Simulation summary

triclinic Lu3 S8 Sc1 (P1, No. 1) was studied in PBEsol, where its hole effective mass (harmonic mean over directions) equals 0.787 m_0, its shear modulus (VRH average) equals 35.85 GPa, its VRH Young's modulus equals 93.75 GPa, its Hill-averaged Poisson ratio equals 0.308 and its longitudinal sound speed in the polycrystalline material equals 4.798 km/s.
Within PBEsol, orthorhombic Pb3 Se4 Sr1 (Cmmm, No. 65) (remark: doubtful) is found to have a hole effective mass (harmonic mean over directions) of 0.116 m_0.